B6 C1 (R-3m), free holes by HSE06 with spin–orbit coupling => S at carrier concentration 1e+18 cm⁻³ and T = 300 K 17 μV K⁻¹, S at carrier concentration 1e+19 cm⁻³ and T = 300 K 305 μV K⁻¹, S at carrier concentration 1e+20 cm⁻³ and T = 300 K 290 μV K⁻¹, S at carrier concentration 1e+21 cm⁻³ and T = 300 K 112 μV K⁻¹
B4 Mg1 Os3 (Cmcm), conduction electrons by r2SCAN with spin–orbit coupling (remark: The undoped crystal's own electrons and holes change the coefficient by 10 μV/K or more up to 10²¹ per cm³ at 300 K, up to 10²¹ at 600 K and up to 10²¹ at 900 K, and the second set's often at heavier doping and lower temperature too. Those values, of which some even have their sign reversed, hang on the overlap, and on giving electrons and holes the same relaxation time. r2SCAN can close a real gap. HSE06 gives these bands no gap) => S at carrier concentration 1e+19 cm⁻³ and T = 300 K 2 μV K⁻¹, S at carrier concentration 1e+20 cm⁻³ and T = 300 K 2 μV K⁻¹